formula & case & functional & remark & defect segregation energy with respect to bulk WSi2 (negative = bound) [eV] \\
\hline
diffusion of the interstitial O along the coincidence interface of tetragonal WSi2(110) with N-terminated TiN(111) & matched at 4:9 surface cells, rotated by 0.2°, TiN strained by 1.2% and 0.4% & DFT (r2SCAN) & this method missed its lab check; an idealized interface; some host atoms leave their sites in the lowest form & -4.19 \\
diffusion of the interstitial F along the (114)[1-10] symmetric tilt grain boundary in C11b WSi2 & - & DFT (PBEsol) & not checked against measurements; some host atoms leave their sites in the lowest form & -3.30 \\